First-principles data

formula, symmetry, theory, remark, result
Zr2V3Al, #166, SevenNet-0 (machine-learned potential), -, modulus of rigidity (Hill average) 15.00 GPa; E_Hill 43.27 GPa; elastic stiffness coefficient c11 151.7 GPa; elastic stiffness coefficient c12 128.9 GPa; elastic stiffness coefficient c13 101.1 GPa; elastic stiffness coefficient c33 161.9 GPa
Ti2Si3C5, #119, DFT (PBEsol), -, V/N 11.3 A^3/atom
Ti3MoAl2, #164, EAM (force field), without LO-TO splitting, highest Γ-point phonon frequency 272 cm⁻¹
HfZr2CN2, Immm, r2SCAN meta-GGA, -, formation energy per atom -1.71 eV per atom